DFT results

linear response in r²SCAN gives Ti4VC5 [I4/m] (spin-orbit: if heavy) a λ of 0.45.
linear response in r²SCAN gives ZrNb3O [P4/nmm] (spin-orbit: if heavy) a λ of 0.93.